orthorhombic In₂SeBr₂Cl₂ (Fmmm) by MACE-MPA-0 (machine-learned potential) → volume 34.4 Å³/atom